DFT results

Calculations on Mn substituted for Mo at the coincidence interface of tetragonal MoSi₂(110) and the Si-terminated 3C-SiC(111) surface (one solute atom per 0.71 nm², matched at 4:9 surface cells, rotated by 0.1°, SiC strained by -2% and -2.3%) with r2SCAN (remark: not checked against measurements; an idealized interface, with no sites tried inside the SiC; includes a transfer of charge that parted faces wouldn't have) yield a free-surface segregation energy from a substitutional site in bulk MoSi2 (negative if bound) (solute on the SiC fracture surface) of 0.17 eV. With transition-state theory on r2SCAN+rVV10 with PBEsol's prefactor, we obtain for one adsorbed Mn atom on an Ru(101̄0) substrate (remark: this method missed its lab check on barriers; the slab's magnetism may be an artefact) a rate per path of hopping in the second easiest direction (25 °C) of 0.00013 s⁻¹, a rate per path of hopping in the second easiest direction (100 °C) of 0.24 s⁻¹, a rate per path of hopping in the second easiest direction (250 °C) of 1300 s⁻¹ and a rate per path of hopping in the second easiest direction (400 °C) of 160000 s⁻¹. With r2SCAN on r2SCAN+rVV10 geometries, we obtain for a surface Ta atom (bonded to 10 Ta, and to O of the adsorbate; 0.1 Å above the adsorbate-free surface's top heavy atom; Ta-Ta 2.76 to 3.51 Å, Ta-adsorbate O 2.44 Å) beside intact adsorbed hexafluoroacetylacetone (enol) on clean Ta(110) (coverage 0.81 per nm²) a Bader charge of Ta (ground state) of -0.01 e and a Bader charge of Ta (with the core hole, counting its charge) of -0.66 e. Calculations on V_O in C-type Sc₂O₃ (net spin 1 μB at charge +1 and 0 μB at charge 0) with r2SCAN + one-dimensional multiphonon theory with HSE06 coupling (remark: other routes probably dominate; such values missed their lab check badly, and real capture can be far faster) yield a direct multiphonon capture cross-section at 300 K (electron capture at charge +1) of 1.1e-14 cm². With transition-state theory on r2SCAN+rVV10 with PBEsol's prefactor, we obtain for a single Nb adatom at a close-packed step of Rh(100) (remark: this method missed its lab check on barriers; the program warned about an electronic state; the slab's magnetism may be an artefact) a rate per path of hopping on the terrace (25 °C) of 2.6e-07 s⁻¹, a rate per path of hopping on the terrace (100 °C) of 0.0017 s⁻¹, a rate per path of hopping on the terrace (250 °C) of 37 s⁻¹ and a rate per path of hopping on the terrace (400 °C) of 9600 s⁻¹. With r2SCAN, we obtain for one oxygen atom introduced into the amorphous Cu₅₀Ta₅₀ structure (in one cell, at the highest saddle of the easiest endless path, with nearby atoms Ta 1.98, Cu 2.02, Ta 2.06, Ta 2.18, Ta 2.46 Å away) (remark: a learned potential made the glass; no mode is imaginary here, as the unstable one also moves the host) a vibrational frequency of O in the fixed host (lowest of three modes) of 145 cm⁻¹, a vibrational frequency of O in the fixed host (middle of three modes) of 411 cm⁻¹ and a vibrational frequency of O in the fixed host (highest of three modes) of 581 cm⁻¹. Calculations on a SiCl₂N(CH₃)₂ surface species on ScSi(010) with Sc and Si in the topmost layer (axis lengths c < a < b) with RPBE//rev-vdW-DF2 (remark: the same calculation in rev-vdW-DF2 missed its lab check; some starts fell apart, so it may be short-lived) yield a formation energy (against CH4(g), NH3(g), SiH4(g), HCl(g) and H2(g)) of -0.58 eV. With HSE06+D3(BJ)//r2SCAN+rVV10, we obtain for a 4-atom Sb cluster on monolayer MoTe2 (lowest form found, unreacted with the surface) (remark: the same calculation in r2SCAN+rVV10 missed its lab check) a binding energy per atom against isolated adatoms (positive if bound) of 1.90 eV, a binding energy per atom against free atoms (positive if bound) of 2.58 eV and an energy to split into adsorbed clusters of 2 and 2 atoms of 3.12 eV. Calculations on Al_3 cluster on the clean RuAl(110) surface (unreacted with the surface) with PBEsol (remark: the same calculation in r2SCAN+rVV10 missed its lab check) yield an energy of the heaped or upright form less the flat-lying form of 1.86 eV. Calculations on the reaction Y-O + NH3 → Y-NH2 + H-O of one molecule with one Y-O bond in amorphous Y2Si2O7 (at one 2.26 Å bond picked for a low transition state and for a low product, with the attacked Y bonded to 8 O, and the leaving O to 1 Si and 2 Y at angles of 98° and 141° to the bond) with PBE0-D3(BJ) on r2SCAN+rVV10 geometries (remark: not checked against measurements; a learned potential made the glass; other bonds change too; the search is unsure in glasses with a metal) yield an energy of the molecule beside the bond before it reacts (relative to the free gas and the empty glass) of -0.80 eV. With r2SCAN, we obtain for an O atom (of a hydroxyl; neighbours Ga at 1.88 Å (which has 4 O), Ga at 1.94 Å (5 O); H at 0.976 Å; 0.98 Å from the defect) at interstitial H (charge +1; as a hydroxyl; nearest metals Ga at 2.5 Å, Ga at 2.5 Å, Ga at 2.8 Å, Ga at 2.9 Å and Ga at 3.2 Å) in am-Ga₂O₃ (remark: not checked against measurements; a learned potential made the glass; includes a lasting rearrangement of the glass; without the cell's charged background, about 0.2 eV higher per unit of positive charge; with the core hole its sign may differ) an initial-state O 1s binding-energy shift (relative to its element's mean in the defect-free film) of 1.05 eV and an initial-state O 1s binding-energy shift (relative to the same atom without the defect) of 0.66 eV. Calculations on the recoil ejection of H from the surface of AlN(101̄0) terminated by one NH₂ per surface Al atom and one H per surface N atom (kick along the outward normal to the H atom, which has 1 H-N bond to the surface and is outermost, 0.93 nm² cell at 0 K, one trajectory after a recoil of 5.518 eV) with r2SCAN molecular dynamics yield a kinetic energy of the H along the normal (at 1.77 fs) of 3.54 eV, a kinetic energy of the H along the normal (at 4.25 fs) of 1.24 eV, a kinetic energy of the H along the normal (at 9.01 fs) of 0.38 eV, a kinetic energy of the H along the normal (at 15.47 fs) of 0.25 eV and a kinetic energy of the H along the normal (at 22.55 fs) of 0.23 eV. Calculations on an O atom (bonded to 1 In and 2 Ga; 2.74 Å from the defect) at an O vacancy with one H 2.1 Å away (charge -1; as H on metal; the missing O was bonded to 1 In and 2 Ga; the metals nearest to the vacant site are Ga at 1.6 Å, Ga at 1.6 Å, In at 2.3 Å, Ga at 3.5 Å and Ga at 3.8 Å) in amorphous In-Ga-Zn-O (In:Ga:Zn = 2:3:1) with r2SCAN (remark: not checked against measurements; a learned potential made the glass; metals trap two of the electrons, and in HSE06 such forms are almost never as stable as charge +1; without the cell's charged background, about 0.2 eV higher per unit of positive charge; with the core hole its sign may differ) yield an initial-state O 1s binding-energy shift (relative to its element's mean in the defect-free film) of -0.28 eV and an initial-state O 1s binding-energy shift (relative to the same atom without the defect) of -0.02 eV. With HSE06, we obtain for near-interface O vacancy in Al₂O₃/In₀.₅Ga₀.₅As(110) (4.2 Å into the amorphous Al2O3 from interface 2, the lower (110) face of In0.5Ga0.5As against Al2O3, at a site bonded to 3 Al) (remark: one site in one model; one charge is only metastable; includes a wider rearrangement of the stack; a lower structure may be missing; this method missed its lab check) a transition level above valence band of In0.5Ga0.5As (+2/+1) of 0.88 eV, a transition level below conduction band of In0.5Ga0.5As (+2/+1) of -0.36 eV, a transition level above valence band of amorphous Al2O3 (+2/+1) of 4.38 eV, a transition level below conduction band of amorphous Al2O3 (+2/+1) of 1.06 eV, a transition level above valence band of In0.5Ga0.5As (+2/0) of 0.65 eV and a transition level below conduction band of In0.5Ga0.5As (+2/0) of -0.13 eV. Calculations on C_O-Al_Zr in ordered Hf₀.₅Zr₀.₅O₂ (space group Pc) (polar orthorhombic phase, Hf and Zr in alternate (001) planes, charge 0, spin 1/2, on the O site with 1 Hf and 2 Zr at a mean 2.11 Å, about C1 symmetry, nucleus: O with 1 C at 1.48 Å, 1 Zr at 2.11 Å and 2 Hf at 2.21 to 2.84 Å, 1.48 Å from the atom with the most spin) with DD-PBE0 on HSE06 geometries yield an isotropic ¹⁷O hyperfine coupling a of -4.58 MHz, an axial ¹⁷O hyperfine coupling b (A∥ = a + 2b) of -10.6 MHz, a quadrupole coupling eQVzz/h of ¹⁷O of -7.27 MHz and a net spin on the atom (in its Voronoi cell) of 0.063 electrons. With r2SCAN-D4//ωB97X-D3(BJ), we obtain for the pre-reactive complex for the protonolysis reaction Pt(CH₃O)F₅ + CH₃OH → Pt(CH₃O)₂F₄ + HF in the gas phase (triplet) (remark: not checked against measurements; a species has a lower, rearranged form; strong spin-orbit coupling is left out) an enthalpy at 298 K relative to the separated reactants of -80.9 kJ/mol.